{"formula": "C substituting for Si at the (113) twin boundary in C54 TiSi2", "case": "1.4 solute atoms per nm², with a the shortest axis and c the longest", "xc": "DFT (r2SCAN)", "remark": "not checked against measurements", "segregation energy from the same sort of site in bulk TiSi2 (negative if bound) (most stable site) [eV]": -1.82}